Calculated properties

rock salt AlN with Y on 8.33% of the cation sites, stress-free, one quasi-random Al44Y4N48 cell by r2SCAN+rVV10 (remark: this method missed its lab check) => relative energy (wurtzite phase = 0) 309.1 meV per formula unit
C (Fd-3m), B on C's site next to Mg on C's site, charge +1, spin 1, about C3v symmetry, nucleus: C with 4 C at 1.53 to 1.55 Å, 2.34 Å from the atom with the most spin, mean of 3 alike by r2SCAN on HSE06 geometries => spin density integrated over the atom's Voronoi cell 0.036 electrons